Computed values

Ba3Pt2Ga9 in Immm
functional: r²SCAN
electric field gradient (EFG) Vzz at platinum nuclei: 17.6 ×10²¹ V/m²
asymmetry parameter of the electric field gradient at Pt: 0.05

tetragonal Ni2PtAu in P4/nmm
functional: r²SCAN
electric field gradient (EFG) Vzz at platinum nuclei: 3.33 ×10²¹ V/m²
asymmetry parameter of the electric field gradient at Pt: 0.00
electric field gradient (EFG) Vzz at gold nuclei: 6.53 ×10²¹ V/m²
asymmetry parameter of the electric field gradient at Au: 0.00
magnitude of CQ(Au): 86.4 MHz
highest nuclear quadrupole resonance frequency of gold: 43.2 MHz

monoclinic Ca2AuZnN in P21/m
functional: r²SCAN
electric field gradient (EFG) Vzz at gold nuclei: 28.9 ×10²¹ V/m²
asymmetry parameter of the electric field gradient at Au: 0.30
magnitude of CQ(Au): 383 MHz
highest nuclear quadrupole resonance frequency of gold: 194 MHz

LaAu3Al7 in R-3c
functional: r²SCAN
electric field gradient (EFG) Vzz at gold nuclei: -6.99 ×10²¹ V/m²
asymmetry parameter of the electric field gradient at Au: 0.66

orthorhombic Ca2IrCuGa in Imm2
functional: r²SCAN
electric field gradient (EFG) Vzz at iridium nuclei: -22.9 ×10²¹ V/m²
asymmetry parameter of the electric field gradient at Ir: 0.75

monoclinic Sm2RuGe2 in C2/m
functional: r²SCAN
electric field gradient (EFG) Vzz at ruthenium nuclei: -4.50 ×10²¹ V/m²
asymmetry parameter of the electric field gradient at Ru: 0.73
magnitude of CQ(Ru): 50.1 MHz
highest nuclear quadrupole resonance frequency of ruthenium: 13.8 MHz

cubic Cs4Au3 in I-43d
functional: r²SCAN
electric field gradient (EFG) Vzz at gold nuclei: -0.77 ×10²¹ V/m²
asymmetry parameter of the electric field gradient at Au: 0.00

Sr2NiAuSn4 in Amm2
functional: r²SCAN
electric field gradient (EFG) Vzz at gold nuclei: -6.40 ×10²¹ V/m²
asymmetry parameter of the electric field gradient at Au: 0.40

cubic LaIrP in P213
functional: r²SCAN
electric field gradient (EFG) Vzz at lanthanum nuclei: -0.06 ×10²¹ V/m²
magnitude of CQ(La): 0.279 MHz
highest nuclear quadrupole resonance frequency of lanthanum: 0.060 MHz
electric field gradient (EFG) Vzz at iridium nuclei: 32.1 ×10²¹ V/m²
asymmetry parameter of the electric field gradient at Ir: 0.00

Cr8Ir in I4/mmm
functional: r²SCAN
electric field gradient (EFG) Vzz at iridium nuclei: 7.44 ×10²¹ V/m²
asymmetry parameter of the electric field gradient at Ir: 0.00
magnitude of CQ(Ir): 147 MHz
highest nuclear quadrupole resonance frequency of iridium: 73.4 MHz

tetragonal MgPt2In in P4/mmm
functional: r²SCAN
electric field gradient (EFG) Vzz at platinum nuclei: 12.5 ×10²¹ V/m²
asymmetry parameter of the electric field gradient at Pt: 0.49

monoclinic Ag5Au2Zn4 in C2/m
functional: r²SCAN
electric field gradient (EFG) Vzz at gold nuclei: -6.22 ×10²¹ V/m²
asymmetry parameter of the electric field gradient at Au: 0.30
magnitude of CQ(Au): 82.2 MHz
highest nuclear quadrupole resonance frequency of gold: 41.7 MHz

tetragonal Li2AgAuI4 in I-42m
functional: r²SCAN+rVV10
electric field gradient (EFG) Vzz at gold nuclei: -0.34 ×10²¹ V/m²
asymmetry parameter of the electric field gradient at Au: 0.00
magnitude of CQ(Au): 4.43 MHz
highest nuclear quadrupole resonance frequency of gold: 2.22 MHz

orthorhombic Sr2AuZn2 in Amm2
functional: r²SCAN
electric field gradient (EFG) Vzz at gold nuclei: 26.5 ×10²¹ V/m²
asymmetry parameter of the electric field gradient at Au: 0.57
magnitude of CQ(Au): 351 MHz
highest nuclear quadrupole resonance frequency of gold: 185 MHz

monoclinic CaPtSn2 in P21/m
functional: r²SCAN
electric field gradient (EFG) Vzz at platinum nuclei: -9.64 ×10²¹ V/m²
asymmetry parameter of the electric field gradient at Pt: 0.08

tetragonal Ag5Au4Zn4 in I4/m
functional: r²SCAN
electric field gradient (EFG) Vzz at gold nuclei: 4.02 ×10²¹ V/m²
asymmetry parameter of the electric field gradient at Au: 0.21
magnitude of CQ(Au): 53.2 MHz
highest nuclear quadrupole resonance frequency of gold: 26.8 MHz

Y2AuZn in Pm
functional: r²SCAN
electric field gradient (EFG) Vzz at gold nuclei: 28.8 ×10²¹ V/m²
asymmetry parameter of the electric field gradient at Au: 0.05
magnitude of CQ(Au): 381 MHz
highest nuclear quadrupole resonance frequency of gold: 191 MHz

monoclinic La2Y3N4 in C2/m
functional: r²SCAN
electric field gradient (EFG) Vzz at lanthanum nuclei: -12.1 ×10²¹ V/m²
asymmetry parameter of the electric field gradient at La: 0.23
highest nuclear quadrupole resonance frequency of lanthanum: 12.8 MHz

orthorhombic LaNiIr in Imma
functional: r²SCAN
electric field gradient (EFG) Vzz at iridium nuclei: -29.5 ×10²¹ V/m²
asymmetry parameter of the electric field gradient at Ir: 0.29
magnitude of CQ(Ir): 583 MHz
highest nuclear quadrupole resonance frequency of iridium: 295 MHz

tetragonal ordered Ba0.25Ca0.75Au in P4/mmm
functional: r²SCAN
electric field gradient (EFG) Vzz at gold nuclei: 7.54 ×10²¹ V/m²
asymmetry parameter of the electric field gradient at Au: 0.48

tetragonal RhPt2Zn in P4/mmm
functional: r²SCAN
electric field gradient (EFG) Vzz at platinum nuclei: 7.09 ×10²¹ V/m²
asymmetry parameter of the electric field gradient at Pt: 0.00

orthorhombic LaY2Mg3Rh2Pt in Amm2
functional: r²SCAN
electric field gradient (EFG) Vzz at platinum nuclei: 9.88 ×10²¹ V/m²
asymmetry parameter of the electric field gradient at Pt: 0.22

monoclinic SrCuIrO6 in C2
functional: r²SCAN
electric field gradient (EFG) Vzz at iridium nuclei: 23.5 ×10²¹ V/m²
asymmetry parameter of the electric field gradient at Ir: 0.33
magnitude of CQ(Ir): 464 MHz
highest nuclear quadrupole resonance frequency of iridium: 236 MHz

tetragonal CeAuSb2 in P4/nmm
functional: r²SCAN+rVV10
electric field gradient (EFG) Vzz at gold nuclei: -4.17 ×10²¹ V/m²
asymmetry parameter of the electric field gradient at Au: 0.15
magnitude of CQ(Au): 55.1 MHz
highest nuclear quadrupole resonance frequency of gold: 27.7 MHz